DFT results

Co1 Fe1 Ni1 (P3m1) / PBEsol / formation energy per atom: 0.04 eV atom⁻¹
In4 S3 Se1 (P3m1) / PBEsol+D3(BJ) (remark: doubtful: it includes the strain energy of another functional's geometry) / formation energy per atom: -0.54 eV atom⁻¹
KYMo2O6 (P-6m2) / PBE / formation energy per atom: -1.88 eV atom⁻¹
Ta4NbC5 (R-3m) / PET-MAD-S 1.6 (machine-learned potential) / formation energy per atom: -0.73 eV atom⁻¹